F solute at the Σ5(210)[001] STGB in fcc Au (segregation site: most open Au, boundary area per solute atom = 0.76 nm²) was studied in DFT-r2SCAN (remark: this method missed its lab check), where its segregation energy ΔE<sub>seg</sub> from a bulk Au substitutional site (negative if bound) equals -0.06 eV.